Simulation summary

With ωB97M-V//PBE0-D3(BJ), we obtain for gaseous [MnI2]2 (remark: spin-contaminated; a ground state's spin is unsure) an energy of the undecet relative to the singlet of 7.5 kJ/mol.